Calculated properties

| compound | space group | method | result |
|---|---|---|---|
| Ge2 Ir2 U1 | P4/nmm, no. 129 | DFT-r2SCAN | ⟨ε2^inter⟩ (800–2500 nm) 37 |
| Ga1 Ni2 V1 | P4/mmm, no. 123 | DFT-r2SCAN | Im ε_inter at ħω = 3 eV 16; Im ε_inter at ħω = 5 eV 8.9 |
| RuPd8 | I4/mmm | DFT-r2SCAN | Ru-site Vzz -0.40 ×10²¹ V/m²; η of the EFG at Ru 0.00; Ru quadrupolar coupling constant CQ (absolute value) 4.41 MHz; highest NQR transition frequency for Ru 1.32 MHz |
| As1 Pd1 Tb1 | Pnma, no. 62 | DFT-r2SCAN | solar absorptance αs (opaque) 55 %; daylight transmittance of a 10 nm film 24 %; width of the hyperbolic region 0.00 eV; ⟨ε2^inter⟩ (800–2500 nm) 11 |
| Al(OH)2I·2H2O | C2/c, no. 15 | r2SCAN+rVV10 | conduction-band density-of-states effective mass 0.39 m0; conduction band effective density of states Nc at 300 K 6.1e+18 cm⁻³; CB1–CB2 separation 1.69 eV; effective hole mass 10 m0; hole DOS effective mass 13 m0; VB effective density of states at 300 K 1.1e+21 cm⁻³ |
| F1 Lu1 O3 Se1 | P21/m, no. 11 | r2SCAN+SOC | r²SCAN bandgap including SOC 4.33 eV |
| As1 C1 Mn1 Na1 O7 | P21, no. 4 | r2SCAN+U shifted to the HSE06 gap | photon energy at which the direct absorption coefficient reaches 1 μm⁻¹ 3.65 eV; computed optical absorption onset relative to Eg 0.11 eV; photon energy at which the direct absorption coefficient reaches 10 μm⁻¹ 3.71 eV; coefficient of direct absorption for 589 nm light 0.00 per μm; photovoltaic efficiency limit of a 0.5 μm film from direct optical transitions 0.8 % |
| Cs1 Fe1 Pu1 S3 | P21/m, no. 11 | r2SCAN+rVV10 | magnitude of the spin contribution to the iron magnetic moment in the presence of SOC 3.22 μ_B; magnitude of the spin contribution to the plutonium magnetic moment in the presence of SOC 4.39 μ_B; magnitude of the spin contribution to the sulfur magnetic moment in the presence of SOC 0.12 μ_B; total spin magnetization with SOC 0.86 μB per formula unit |